When a surface Hf atom (bonded to 6 O and H, and to Si of the adsorbate; 0.8 Å below the adsorbate-free surface's top heavy atom) beside reacted Si2H6 (split into SiH3 (on O) and SiH3 (on Hf)) on bare (1̄11) surface of monoclinic HfO₂ (at a coverage of 0.76/nm²) is calculated with r²SCAN ΔSCF on r²SCAN+rVV10 geometries (remark: its lab check passed, but had no case like this; other products may be lower; less sure for a transition metal in a compound), the core-level Hf 4f7/2 binding-energy shift (relative to the substrate's own line) is -0.17 eV, the initial-state part of the Hf 4f7/2 shift (relative to the substrate's own line) is -0.23 eV and the final-state (screening) part of the Hf 4f7/2 shift (relative to the substrate's own line) is 0.06 eV.